[HSE06 ΔSCF on r2SCAN+rVV10 geometries] bare InAs(110) surface, surface As atom (bonded to 3 In, and to Hf of the adsorbate; 0.4 Å below the adsorbate-free surface's top heavy atom) beside the adsorbed product of the step HfCl4 → HfCl3* + Cl*, coverage 0.64 per nm² (remark: its lab check passed, but had no case like this; the product may have lower forms): core-level As 3d5/2 binding-energy shift (relative to the substrate's own line) = 0.27 eV
[HSE06 ΔSCF on r2SCAN+rVV10 geometries] bare GaAs(110) surface, surface As atom (bonded to 3 Ga, and to F of the adsorbate; 0.4 Å below the adsorbate-free surface's top heavy atom) beside reacted XeF2 (split into Xe (with no bond to the surface), F (on Ga) and F (on As)), coverage 0.74 per nm² (remark: its lab check passed, but had no case like this; other products may be lower): core-level As 3d5/2 binding-energy shift (relative to the substrate's own line) = 1.39 eV